Computed values

* Ta2Si in #140, off-stoichiometric, +0.2 at.% Si: PBEsol + dilute-defect thermodynamics (remark: the same calculation in r2SCAN missed its lab check on diffusion in compounds; a lower path may exist) effective activation energy at 300 °C of diffusion by the Si vacancy, formation plus migration (in the basal plane) 10.93 eV, effective activation energy at 300 °C of diffusion by the Si antisite-vacancy pair, formation plus migration (in the basal plane) 4.98 eV, effective activation energy at 300 °C of diffusion by the Ta antisite-vacancy pair, formation plus migration (in the basal plane) 15.36 eV, effective activation energy at 300 °C of diffusion by the Si interstitial, formation plus migration (in the basal plane) 5.62 eV
* NbSi2 in P6222, 0.2 at.% excess Nb: r2SCAN + dilute-defect thermodynamics (remark: this method missed its lab check on diffusion in compounds) effective activation energy at 300 °C of diffusion by the Si vacancy, formation plus migration (in the basal plane) 1.79 eV, effective activation energy at 300 °C of diffusion by the Si interstitial, formation plus migration (in the basal plane) 4.84 eV
* ZrSi in #63, off-stoichiometric, +0.2 at.% Zr: r2SCAN + dilute-defect thermodynamics (remark: this method missed its lab check on diffusion in compounds) effective activation energy at 300 °C of diffusion by the Si vacancy, formation plus migration (along a) 4.25 eV, effective activation energy at 300 °C of diffusion by the Zr antisite-vacancy pair, formation plus migration (along a) 4.03 eV, effective activation energy at 300 °C of diffusion by the divacancy, formation plus migration (along a) 5.95 eV, effective activation energy at 300 °C of diffusion by the Si interstitial, formation plus migration (along a) 8.14 eV
* W5Si3 in I4/mcm, 0.2 at.% excess Si: r2SCAN + dilute-defect thermodynamics (remark: this method missed its lab check on diffusion in compounds; a lower path may exist) effective activation energy at 300 °C of diffusion by the Si vacancy, formation plus migration (in the basal plane) 7.40 eV, effective activation energy at 300 °C of diffusion by the Si antisite-vacancy pair, formation plus migration (in the basal plane) 4.86 eV, effective activation energy at 300 °C of diffusion by the W antisite-vacancy pair, formation plus migration (in the basal plane) 8.75 eV, effective activation energy at 300 °C of diffusion by the W interstitial, formation plus migration (in the basal plane) 7.76 eV
* ZrSi2 in Cmcm, 0.2 at.% excess Si: PBEsol + dilute-defect thermodynamics (remark: the same calculation in r2SCAN missed its lab check on diffusion in compounds) effective activation energy at 300 °C of diffusion by the Si vacancy, formation plus migration (along c) 2.22 eV, effective activation energy at 300 °C of diffusion by the Zr antisite-vacancy pair, formation plus migration (along c) 8.72 eV, effective activation energy at 300 °C of diffusion by the Si interstitial, formation plus migration (along c) 3.26 eV
* Ti5Si3 in #193, off-stoichiometric, +0.2 at.% Ti: PBEsol + dilute-defect thermodynamics (remark: the same calculation in r2SCAN missed its lab check on diffusion in compounds) effective activation energy at 300 °C of diffusion by the Si vacancy, formation plus migration (along c) 3.44 eV, effective activation energy at 300 °C of diffusion by the Ti vacancy, formation plus migration (along c) 4.98 eV, effective activation energy at 300 °C of diffusion by the Ti antisite-vacancy pair, formation plus migration (along c) 3.20 eV, effective activation energy at 300 °C of diffusion by the divacancy, formation plus migration (along c) 5.13 eV, effective activation energy at 300 °C of diffusion by the Si interstitial, formation plus migration (along c) 4.85 eV, effective activation energy at 300 °C of diffusion by the Ti interstitial, formation plus migration (along c) 2.51 eV
* TiSi in #62, off-stoichiometric, +0.2 at.% Ti: RPBE + dilute-defect thermodynamics (remark: the same calculation in r2SCAN missed its lab check on diffusion in compounds) effective activation energy at 300 °C of diffusion by the Si vacancy, formation plus migration (along c) 3.21 eV, effective activation energy at 300 °C of diffusion by the Ti vacancy, formation plus migration (along c) 6.89 eV, effective activation energy at 300 °C of diffusion by the divacancy, formation plus migration (along c) 5.32 eV, effective activation energy at 300 °C of diffusion by the Si interstitial, formation plus migration (along c) 7.00 eV
* RhSi in #62, off-stoichiometric, +0.2 at.% Si: PBEsol + dilute-defect thermodynamics (remark: the same calculation in r2SCAN missed its lab check on diffusion in compounds) effective activation energy at 300 °C of diffusion by the Si vacancy, formation plus migration (along b) 4.64 eV, effective activation energy at 300 °C of diffusion by the Rh interstitial, formation plus migration (along b) 5.53 eV, effective activation energy at 300 °C of diffusion by the Si interstitial, formation plus migration (along b) 1.96 eV